DFT results

## Ti2NbCN2 [P-3m1, No. 164], (10-10) facet, 7.9 Å film
optB88-vdW results
work function Φ: 4.15 eV

## Ag3Br2I [I4/mmm, No. 139], (110) facet, 11.6 Å film
PBEsol results
surface energy: 0.15 J/m²

## Hf2Au [I4/mmm, No. 139], vanadium atom occupying a Hf lattice site, under -0.75% of biaxial strain in the (001) plane, 1 in 18
PET-MAD-S 1.6 (machine-learned potential) results
substitution energy E_sub: 1.13 eV

## Zn2SiO4 phase II, Si_i×, 28-atom cell, from the pure elements
PBE results
remark: doubtful: it includes the strain energy of another functional's geometry
defect formation enthalpy ΔH_f: 4.88 eV

## Bi2GaAlO6 [R3, No. 146], Sn_Bi (site 1 of 2), 1 in 8
LDA results
total spin moment m_s of the cell: 1 Bohr magnetons
maximum site-projected spin moment: 0.157 Bohr magnetons

## MgZnO2 [P3m1, No. 156], (11-20) facet, 8.2 Å film
PBEsol+D3(BJ) results
surface energy: 1.77 J/m²

## HfO2 [P42/nmc], (100) surface, 10.7 Å film
PBEsol results
surface energy: 1.23 J/m²

## NaLiV2O6 [C2/c]
PBEsol results
min. internuclear distance: 1.647 angstrom

## Bi2AsSbSe3Te3, two-dimensional structure
PBEsol results
nearest-neighbor distance averaged over all atoms: 2.805 angstrom
geometric thickness (center to center of the outermost atoms): 7.319 angstrom
lattice parameter a: 4.102 angstrom
cell length b: 7.163 angstrom
mean interatomic distance between bismuth and its 6 nearest neighbouring atoms: 3.060 angstrom
mean interatomic distance between arsenic and its 6 nearest neighbouring atoms: 2.832 angstrom

## Al4As3P [P-43m]
PET-OMat-S (machine-learned potential) results
atomic volume: 22.8 Å³ per atom

## pyrite-type PdAs2
r2SCAN results
electronic density of states near the Fermi level (within about 0.4 eV): 0.210 states/eV per atom

## In2AlP3 [P3m1, No. 156], (11-20) facet, 4.1 Å film
HSE06@PBE results
ionization potential: 6.03 eV